| Formula | Symmetry | Method | Result | measured |
|---|---|---|---|---|
| CdIn2Se2Te2 | C2 | PET-MAD-S 1.6 (machine-learned potential) | isotropic shear modulus μ (Hill approximation) 14.14 GPa; Young's modulus E in the Hill approximation 36.12 GPa; highest Γ-point phonon frequency of the simulation cell 196.4 cm^-1; isotropic Poisson ratio (VRH) 0.277; speed of sound (longitudinal, polycrystalline) 2.898 km s⁻¹; vt (polycrystal) 1.609 km s⁻¹ | - |
| tetragonal aluminum arsenide | #136 | DFT (PBEsol) | isotropic shear modulus μ (Hill approximation) 23.10 GPa; Young's modulus E in the Hill approximation 62.04 GPa; second-order elastic constant C11 79.29 GPa; second-order elastic constant C12 61.00 GPa; second-order elastic constant C13 45.83 GPa | AlAs (F-43m): shear modulus = 44 GPa, Young's modulus = 116 GPa |
| trigonal CaSbAsO₆ | #149 | PET-OMAD-S+D3(BJ) (machine-learned potential) | isotropic shear modulus μ (Hill approximation) 61.39 GPa; Young's modulus E in the Hill approximation 156.7 GPa; second-order elastic constant C11 273.9 GPa; second-order elastic constant C12 122.3 GPa; second-order elastic constant C13 58.88 GPa; second-order elastic constant C33 127.8 GPa | - |
| rhombohedral lanthanum(III) telluride | #167 | PET-MAD-S 1.6 (machine-learned potential) | isotropic shear modulus μ (Hill approximation) 19.68 GPa; Young's modulus E in the Hill approximation 51.13 GPa; second-order elastic constant C11 64.74 GPa; second-order elastic constant C12 38.79 GPa; second-order elastic constant C13 26.18 GPa; second-order elastic constant C33 70.48 GPa | - |
| monoclinic Ba₂ZnNAs | #11 | PET-OMat-S (machine-learned potential) | isotropic shear modulus μ (Hill approximation) 22.77 GPa; Young's modulus E in the Hill approximation 57.85 GPa; isotropic Poisson ratio (VRH) 0.270; speed of sound (longitudinal, polycrystalline) 3.703 km s⁻¹; vt (polycrystal) 2.078 km s⁻¹; elastic-constant Debye temperature TD 229.5 K | - |
| tetragonal ordered LaIrGe₀.₅Si₀.₅ | #99 | DFT (PBEsol) | isotropic shear modulus μ (Hill approximation) 45.76 GPa; Young's modulus E in the Hill approximation 114.7 GPa; second-order elastic constant C11 193.8 GPa; second-order elastic constant C12 83.25 GPa; second-order elastic constant C13 44.79 GPa; second-order elastic constant C33 70.75 GPa | - |
| trigonal BeHg₃Te₄ | #156 | DFT (PBEsol) | isotropic shear modulus μ (Hill approximation) 15.54 GPa; Young's modulus E in the Hill approximation 41.72 GPa; second-order elastic constant C11 60.24 GPa; second-order elastic constant C12 33.75 GPa; second-order elastic constant C13 30.66 GPa; second-order elastic constant C33 91.41 GPa | - |
| rhombohedral Mg₂Hg₅S₇ | #160 | MACE-MPA-0 (machine-learned potential) | isotropic shear modulus μ (Hill approximation) 15.84 GPa; Young's modulus E in the Hill approximation 43.03 GPa; second-order elastic constant C11 79.11 GPa; second-order elastic constant C12 40.45 GPa; second-order elastic constant C13 33.78 GPa; second-order elastic constant C33 81.38 GPa | - |
| tetragonal Fe₂RuGa₃ | #123 | SevenNet-l3i5 (machine-learned potential) | isotropic shear modulus μ (Hill approximation) 44.17 GPa; Young's modulus E in the Hill approximation 121.3 GPa; second-order elastic constant C11 197.4 GPa; second-order elastic constant C12 136.5 GPa; second-order elastic constant C13 142.1 GPa; second-order elastic constant C33 198.1 GPa | - |
| monoclinic Hg₃STeSe | #9 | DFT (PBEsol) | isotropic shear modulus μ (Hill approximation) 14.34 GPa; Young's modulus E in the Hill approximation 39.28 GPa; highest Γ-point phonon frequency of the simulation cell 250.9 cm^-1; formation energy referenced to the Cc phases of Hg₃SSe₂ and Hg₃STe₂ 2.704 meV atom⁻¹; isotropic Poisson ratio (VRH) 0.369; speed of sound (longitudinal, polycrystalline) 2.954 km s⁻¹ | - |
| tetragonal Al₈NP₇ | #115 | PET-MAD-S 1.6 (machine-learned potential) | isotropic shear modulus μ (Hill approximation) 55.64 GPa; Young's modulus E in the Hill approximation 138.6 GPa; second-order elastic constant C11 176.5 GPa; second-order elastic constant C12 30.42 GPa; second-order elastic constant C13 66.36 GPa; second-order elastic constant C33 138.2 GPa | - |
| YTi5Al4 | P4/mmm | PET-OMat-S (machine-learned potential) | isotropic shear modulus μ (Hill approximation) 51.20 GPa; Young's modulus E in the Hill approximation 129.9 GPa; second-order elastic constant C11 151.3 GPa; second-order elastic constant C12 57.87 GPa; second-order elastic constant C13 72.91 GPa; second-order elastic constant C33 132.6 GPa | - |